[Cu(C2H3O2)3]²⁻ dianion in the aqueous phase, distorted T-shaped, singlet, ligand bound by 3 carboxyl O; ligand, in any protonation state: acetate by B3LYP-D4/C-PCM with no outer waters => ZPVE 391.6 kJ/mol, number of atoms directly bonded to the copper atom 3